dangling bond on a Ga atom bonded to three N, with H added, near the interface of Si₃N₄ on the polar orientations of GaN, depth 0.6 Å in the GaN, Ga-polar (0001) face against Si₃N₄, interface 1
functional: r2SCAN
remark: one site in one model; a lower structure may be missing; not checked against measurements
E_pass (vs. H₂ molecules, EF at GaN midgap, exothermic if negative): -0.33 eV

V_O + 2 H near the m-HfO₂(001)/a-SiO₂ interface, 5.9 Å inside the m-HfO₂ layer, measured from interface 1
functional: HSE06
remark: one site in one model; its depth differs with its charge; not checked against measurements
passivation reaction energy (negative if exothermic) exchanging atoms with H2 molecules (Fermi level at mid-gap of monoclinic HfO2): -1.57 eV

V_O–2H complex near the a-Al₂O₃/monolayer WSe₂ interface, 1.7 Å from interface 1 on the amorphous Al₂O₃ side
functional: HSE06+D3(BJ)
remark: one site in one model; not checked against measurements
passivation reaction energy (negative = exothermic) with H₂ molecules as the reservoir, EF at mid-gap of monolayer WSe₂: -0.48 eV

O vacancy with added 2 H near the interface of Hf0.5Zr0.5O2/SiO2 on Si(001), depth 0.1 Å in the amorphous Hf₀.₅Zr₀.₅O₂, from interface 2 (the first interface between SiO₂ and Hf₀.₅Zr₀.₅O₂)
functional: HSE06
remark: one site in one model; the defect moves or rebonds away from this site; includes a wider rearrangement of the stack; a lower state of another sort isn't counted; a lower structure may be missing; not checked against measurements
energy of passivation with H₂ molecules as the source or sink of atoms (EF midway between the Si VBM and CBM, negative if exothermic): -0.64 eV

Si on Ga's site with added H near the interface of pseudomorphic Al0.25Ga0.75N on GaN(0001), depth 3.6 Å in the GaN, Ga-polar (0001) face against Al₀.₂₅Ga₀.₇₅N, interface 1
functional: r2SCAN
remark: one site in one model; the passivant doesn't stay bonded at the defect; not checked against measurements
E_pass (vs. H₂ molecules, EF at GaN midgap, exothermic if negative): 1.39 eV

V_O with added H near the a-Al₂O₃/a-SiO₂ interface, 2.1 Å from interface 1 on the amorphous Al₂O₃ side
functional: HSE06
remark: one site in one model; an unsure charge correction; a lower structure may be missing; not checked against measurements
ΔE_pass relative to H₂ molecules, EF at mid-gap of a-Al₂O₃ (negative = exothermic): 0.16 eV

V_O with added H near the a-ZrO₂/a-Al₂O₃ interface, 0.1 Å from interface 1 on the amorphous Al₂O₃ side
functional: HSE06
remark: one site in one model; the defect moves or rebonds away from this site; a lower structure may be missing; the passivant doesn't stay bonded at the defect; includes a wider rearrangement of the stack; not checked against measurements
ΔE_pass relative to H₂ molecules, EF at mid-gap of a-ZrO₂ (negative = exothermic): -0.31 eV

O-deficient site (V_O) with 2 H added, close to the a-ZrO₂/a-SiO₂ interface, 1.2 Å from interface 1 on the amorphous ZrO₂ side
functional: r2SCAN
remark: one site in one model; the defect moves or rebonds away from this site; a lower structure may be missing; the passivant doesn't stay bonded at the defect; a nearby site is lower; a lower state of another sort isn't counted; not checked against measurements
ΔE_pass relative to H₂ molecules, EF at mid-gap of a-ZrO₂ (negative = exothermic): 0.35 eV

silicon vacancy with 2 added hydrogen atoms near the interface of Si₂N₂O on silicon(001), in the silicon, 3.5 Å away from interface 1
functional: r2SCAN
remark: one site in one model; a broken-symmetry spin state; an unsure charge correction; not checked against measurements
energy of passivation with H₂ molecules as the source or sink of atoms (EF midway between the Si VBM and CBM, negative if exothermic): -2.48 eV

N on O's site with added H near the interface of amorphous Al2O3 on ZnO(11-20), 2.3 Å from interface 1 on the ZnO side
functional: HSE06
remark: one site in one model; not checked against measurements
E_pass (vs. H₂ molecules, EF at ZnO midgap, exothermic if negative): -1.53 eV

ordinary Ge–Ge bond carrying an added H atom near the GeO₂/Ge(001) interface, with the GeO₂ nitrided, in the germanium, 1.1 Å away from interface 2
functional: HSE06
remark: one site in one model; the passivant doesn't stay bonded at the defect; not checked against measurements
energy of passivation with H₂ molecules as the source or sink of atoms (EF midway between the Ge VBM and CBM, negative if exothermic): 0.10 eV

silicon vacancy with 3 added hydrogen atoms near the interface of Si₄O₅N₂ on silicon(001), in the silicon, 3.4 Å away from interface 1
functional: HSE06
remark: one site in one model; a nearby site is lower; a lower state of another sort isn't counted; a broken-symmetry spin state; not checked against measurements
energy of passivation with H₂ molecules as the source or sink of atoms (EF midway between the Si VBM and CBM, negative if exothermic): -2.69 eV

C dangling bond (backed by three Si, a C adatom over a second-layer C) with added H near the interface of nitrided SiO2 on the polar faces of 4H-SiC, 0.4 Å into the amorphous SiO₂ from interface 1, the Si face, (0001), of 4H-SiC against nitrided SiO₂
functional: HSE06
remark: one site in one model; a lower structure may be missing; this method missed its lab check
ΔE_rxn of passivation by atom exchange with molecular H₂ (< 0 if exothermic, mid-gap Fermi level in 4H-SiC): -1.40 eV

V_O with added H near the a-Al₂O₃/a-InGaZn₄O₇ interface, 0.4 Å from interface 2 on the amorphous Al₂O₃ side
functional: HISS
remark: one site in one model; the defect moves or rebonds away from this site; a lower state of another sort isn't counted; an unsure charge correction; a lower structure may be missing; the passivant doesn't stay bonded at the defect; includes a wider rearrangement of the stack; not checked against measurements
ΔE_pass relative to H₂ molecules, EF at mid-gap of a-InGaZn₄O₇ (negative = exothermic): -1.42 eV

V_O with added H near the a-HfO₂/a-InGaZnO₄ interface, 6.3 Å from interface 1 on the amorphous InGaZnO₄ side
functional: HISS
remark: one site in one model; a nearby site is lower; a lower state of another sort isn't counted; a lower structure may be missing; the passivant doesn't stay bonded at the defect; includes a wider rearrangement of the stack; its depth differs with its charge; not checked against measurements
ΔE_pass relative to H₂ molecules, EF at mid-gap of a-InGaZnO₄ (negative = exothermic): -2.05 eV

a regular Si-Si bond with added H near the interface of SiO2 on Si0.75Ge0.25(001) strained to Si, 1.5 Å into the Si0.75Ge0.25 from interface 1
functional: HSE06
remark: one site in one model; the passivant doesn't stay bonded at the defect; the defect moves or rebonds away from this site; not checked against measurements
E_pass (vs. H₂ molecules, EF at Si₀.₇₅Ge₀.₂₅ midgap, exothermic if negative): 0.28 eV

O vacancy with extra H near the As-terminated In₀.₅Ga₀.₅As(001)/Al₂O₃ interface, 5.2 Å into the amorphous Al₂O₃ from interface 1, the upper (001) face of In₀.₅Ga₀.₅As terminated in arsenic, against Al₂O₃
functional: HSE06
remark: one site in one model; a lower structure may be missing; not checked against measurements
E_pass (vs. H₂ molecules, EF at In₀.₅Ga₀.₅As midgap, exothermic if negative): -0.44 eV

O vacancy with extra H near the As-terminated GaAs(001)/Al₂O₃ interface, 1.8 Å into the amorphous Al₂O₃ from interface 1, the upper (001) face of GaAs terminated in arsenic, against Al₂O₃
functional: HSE06
remark: one site in one model; not checked against measurements
E_pass (vs. H₂ molecules, EF at GaAs midgap, exothermic if negative): -0.12 eV

an In dangling bond (backed by two P and one O) with added H near the interface of HfO2 on In-terminated InP(001), 1.0 Å into the InP from interface 2, the lower cation-terminated (001) face of InP against HfO2
functional: HSE06
remark: one site in one model; a lower structure may be missing; not checked against measurements
E_pass (vs. H₂ molecules, EF at InP midgap, exothermic if negative): 1.09 eV

P_Si + H near the HfSiO₄/Si(001) interface, 3.2 Å below the upper HfSiO₄/Si(001) interface (interface 1), in the Si
functional: HISS
remark: one site in one model; its depth differs with its charge; not checked against measurements
energy of passivation with H₂ molecules as the source or sink of atoms (EF midway between the Si VBM and CBM, negative if exothermic): 0.24 eV

complex of added H and an O dangling bond (two Hf nearest neighbors) in the vicinity of the a-HfO₂/single-layer MoS₂ interface, 1.5 Å from interface 2 on the amorphous HfO₂ side
functional: r2SCAN+rVV10
remark: one site in one model; a lower structure may be missing; not checked against measurements
passivation reaction energy (negative = exothermic) with H₂ molecules as the reservoir, EF at mid-gap of monolayer MoS₂: -1.96 eV

an O vacancy with added H near the interface of amorphous Al2O3 on β-Ga2O3(-201), 1.4 Å into the amorphous Al2O3 from interface 1
functional: HSE06
remark: one site in one model; a lower structure may be missing; the passivant doesn't stay bonded at the defect; its depth differs with its charge; not checked against measurements
passivation reaction energy (negative if exothermic) exchanging atoms with H2 molecules (Fermi level at mid-gap of β-Ga2O3): -1.78 eV

V_O–H complex near the Si(001)/HfO₂ interface, 1.1 Å into amorphous HfO₂ from interface 1, the upper Si(001) face against HfO₂
functional: HSE06
remark: one site in one model; not checked against measurements
energy of passivation with H₂ molecules as the source or sink of atoms (EF midway between the Si VBM and CBM, negative if exothermic): -0.25 eV

Si₂N dangling-bond center near the Si(001)–Si₃N₄ interface after H addition, 3.1 Å from interface 1 on the amorphous Si₃N₄ side
functional: HISS
remark: one site in one model; a lower structure may be missing; not checked against measurements
energy of passivation with H₂ molecules as the source or sink of atoms (EF midway between the Si VBM and CBM, negative if exothermic): -1.72 eV